Computed values

Compound & Space group & Case & Method & Remark & Result \\
\hline
4H-SiC & - & O$_{i}$-P$_{Si}$ pair, in its lowest form at each charge & HSE & not checked against measurements & relaxation volume (charge state +1, electron reservoir at the VBM) 7.1 Å3; relaxation volume ΔV$_{rel}$ of the +1 charge state, Fermi energy at the conduction band edge 7.5 Å3; ∂E^f/∂ε$_{biax}$, (001) plane, tensile ε > 0, q = +1, E$_F$ = VBM -19 meV/%; lowest slope of formation energy vs. tensile strain among defect orientations, uniaxial stress along [100], charge +1, Fermi level at the valence band maximum -30 meV/%; formation energy change per unit tensile strain under [100] uniaxial stress, highest value over orientations, q = +1, E$_F$ at the valence band maximum 24 meV/% \\
HfO$_2$ & Pca2$_1$, #29 & Ti$_{Hf}$, in its lowest form at each charge & DD-r2SCAN & not checked against measurements & relaxation volume in charge state 0 -4.1 Å3; strain derivative of the formation energy in charge state 0 under tensile biaxial strain in the (001) plane 85 meV/%; dE_f/dε (uniaxial stress ∥ [100], tensile ε > 0, q = 0) 12 meV/% \\
diamond cubic Si & Fd-3m & N on Si's site, in its lowest form at each charge & HSE & - & relaxation volume (charge state +1, electron reservoir at the VBM) -26.5 Å3; relaxation volume ΔV$_{rel}$ of the +1 charge state, Fermi energy at the conduction band edge -29.3 Å3; ∂E^f/∂ε$_{biax}$, (001) plane, tensile ε > 0, q = +1, E$_F$ = VBM 204 meV/%; slope of defect formation energy vs. tensile strain, uniaxial stress along [110], charge +1, Fermi level at the valence band edge 95 meV/% \\